DFT results

- the reaction AlBrCl2* → AlCl2* + Br* on Al-terminated D023-ZrAl3(110): harmonic transition-state theory on RPBE//rev-vdW-DF2 log₁₀ of the forward rate constant kf (s⁻¹) at 200 °C 12.0, log₁₀ of the forward rate constant kf (s⁻¹) at 300 °C 12.2, log₁₀ of the forward rate constant kf (s⁻¹) at 400 °C 12.2, log10 of the reverse rate coefficient in s⁻¹ per surface site at 300 °C, for unit coverages of the reacting species 10.1, log10 of the reactive sticking probability at 300 °C 0.0
- the reaction CH3OH* → CH2OH* + H* on Rh(111) precovered with 1.3 acac per nm², 1.57 nm² cell, acac: acetylacetonate: harmonic transition-state theory on optB88-vdW//rev-vdW-DF2 (remark: the same calculation in rev-vdW-DF2 missed its lab check on clean surfaces' barriers) log₁₀ of the forward rate constant kf (s⁻¹) at 200 °C 5.6, log₁₀ of the forward rate constant kf (s⁻¹) at 300 °C 6.8, log₁₀ of the forward rate constant kf (s⁻¹) at 400 °C 7.6, log10 of the reverse rate coefficient in s⁻¹ per surface site at 300 °C, for unit coverages of the reacting species 7.2
- reaction Ti(N(CH3)2)4* → Ti(N(CH3)2)3* + N(CH3)2* on Si-terminated C54-TiSi2(111) precovered with 7.7 CH3 per nm², A = 1.82 nm²: harmonic transition-state theory on rev-vdW-DF2 (remark: this method missed its lab check on clean surfaces' barriers; the surface itself rearranges; the barrier may be too high, as the path starts above the reactants' lowest state; the layer rearranges into a higher form than its reference, and a lower one may exist; may be too fast, as any rise to the separated fragments isn't counted) log₁₀ of the forward rate constant kf (s⁻¹) at 200 °C -15.1, log₁₀ of the forward rate constant kf (s⁻¹) at 300 °C -10.7, log₁₀ of the forward rate constant kf (s⁻¹) at 400 °C -7.6
- CoH(PF3)4* dissociation into CoH(PF3)3* and PF3* on the Co/Si-terminated CoSi2(110) surface: harmonic transition-state theory on r2SCAN+rVV10//rev-vdW-DF2 (remark: the same calculation in rev-vdW-DF2 missed its lab check on barriers) log₁₀ of the forward rate constant kf (s⁻¹) at 200 °C -3.3, log₁₀ of the forward rate constant kf (s⁻¹) at 300 °C -0.3, log₁₀ of the forward rate constant kf (s⁻¹) at 400 °C 1.9, log10 of the reverse rate coefficient in s⁻¹ per surface site at 300 °C, for unit coverages of the reacting species -23.4, log10 of the reactive sticking probability at 300 °C -12.6
- reaction HI* → H* + I* on Ru(0001) precovered with 0.6 cymene per nm², 1.59 nm² cell, cymene: p-cymene: harmonic transition-state theory on RPBE//rev-vdW-DF2 (remark: an adsorbed state may be short-lived; the path may rise further; only an estimate, as no saddle converged) log₁₀ of the forward rate constant kf (s⁻¹) at 200 °C 11.6, log₁₀ of the forward rate constant kf (s⁻¹) at 300 °C 11.9, log₁₀ of the forward rate constant kf (s⁻¹) at 400 °C 12.1
- formation of CH2CH2OH* and H* from CH3CH2OH* on the Ir(111) slab with EtCp preadsorbed at a surface density of 1.9 nm⁻², A = 1.61 nm²: harmonic transition-state theory on r2SCAN+rVV10//rev-vdW-DF2 (remark: the same calculation in rev-vdW-DF2 missed its lab check on clean surfaces' barriers) log₁₀ of the forward rate constant kf (s⁻¹) at 200 °C 4.6, log₁₀ of the forward rate constant kf (s⁻¹) at 300 °C 5.7, log₁₀ of the forward rate constant kf (s⁻¹) at 400 °C 6.5, log10 of the reverse rate coefficient in s⁻¹ per surface site at 300 °C, for unit coverages of the reacting species 5.8
- the reaction Ta(NH3)Cp(CO)3* → TaCp(CO)3* + NH3* on N-terminated ε-TaN(10-11): harmonic transition-state theory on rev-vdW-DF2 (remark: this method missed its lab check on barriers) log₁₀ of the forward rate constant kf (s⁻¹) at 200 °C 10.5, log₁₀ of the forward rate constant kf (s⁻¹) at 300 °C 11.3, log₁₀ of the forward rate constant kf (s⁻¹) at 400 °C 11.9, log10 of the reverse rate coefficient in s⁻¹ per surface site at 300 °C, for unit coverages of the reacting species -3.2
- CHOH* dissociation into CH* and OH* on the Al/Ru-terminated RuAl(110) surface: harmonic transition-state theory on optB88-vdW//rev-vdW-DF2 (remark: the same calculation in rev-vdW-DF2 missed its lab check on barriers) log₁₀ of the forward rate constant kf (s⁻¹) at 200 °C 13.0, log₁₀ of the forward rate constant kf (s⁻¹) at 300 °C 13.1, log₁₀ of the forward rate constant kf (s⁻¹) at 400 °C 13.1, log10 of the reverse rate coefficient in s⁻¹ per surface site at 300 °C, for unit coverages of the reacting species 1.9
- MoI4(a) → MoI3(a) + I(a) on Si-terminated t-MoSi2(112) predosed to a coverage of 19.4 Mo atoms/nm², A = 1.24 nm²: harmonic transition-state theory on r2SCAN+rVV10//rev-vdW-DF2 (remark: the same calculation in rev-vdW-DF2 missed its lab check on clean surfaces' barriers; the surface itself rearranges; the layer rearranges into a lower form than its reference; an adsorbed state may be short-lived; it may split as it lands; the barrier may be too high, as the path starts above the reactants' lowest state; only an estimate, as no saddle converged; may be too fast, as any rise to the separated fragments isn't counted; further bonds break past the saddle) log₁₀ of the forward rate constant kf (s⁻¹) at 200 °C 8.4, log₁₀ of the forward rate constant kf (s⁻¹) at 300 °C 9.2, log₁₀ of the forward rate constant kf (s⁻¹) at 400 °C 9.7
- dissociation of adsorbed Co(CH2CHCH2)(CO)3 into adsorbed Co(CO)3 and CH2CHCH2 on the Co/Si-terminated CoSi(100) surface bearing 5.1 I atoms per nm², A = 1.56 nm²: harmonic transition-state theory on optB88-vdW//rev-vdW-DF2 (remark: the same calculation in rev-vdW-DF2 missed its lab check on clean surfaces' barriers; may be too fast, as any rise to the separated fragments isn't counted) log₁₀ of the forward rate constant kf (s⁻¹) at 200 °C 3.2, log₁₀ of the forward rate constant kf (s⁻¹) at 300 °C 4.5, log₁₀ of the forward rate constant kf (s⁻¹) at 400 °C 5.4
- reaction NiCl2* + H* → NiCl* + HCl* on Ni-terminated δ-Ni2Si(100) (axes b < a < c) precovered with 11.5 H per nm², A = 1.05 nm²: harmonic transition-state theory on optB88-vdW//rev-vdW-DF2 (remark: the same calculation in rev-vdW-DF2 missed its lab check on clean surfaces' barriers; the layer rearranges into a higher form than its reference, and a lower one may exist; the path's real top is probably higher; only an estimate, as no saddle converged) log10 of the forward rate coefficient in s⁻¹ per surface site at 200 °C, for unit coverages of the reactants 7.8, log10 of the forward rate coefficient in s⁻¹ per surface site at 300 °C, for unit coverages of the reactants 8.7, log10 of the forward rate coefficient in s⁻¹ per surface site at 400 °C, for unit coverages of the reactants 9.3
- AlH(CH3)2Cl(a) → AlH(CH3)Cl(a) + CH3(a) at the Al-terminated Ni2Al3(10-11) surface: harmonic transition-state theory on rev-vdW-DF2 (remark: this method missed its lab check on barriers) log₁₀ of the forward rate constant kf (s⁻¹) at 200 °C 8.7, log₁₀ of the forward rate constant kf (s⁻¹) at 300 °C 9.2, log₁₀ of the forward rate constant kf (s⁻¹) at 400 °C 9.6, log10 of the reverse rate coefficient in s⁻¹ per surface site at 300 °C, for unit coverages of the reacting species 4.5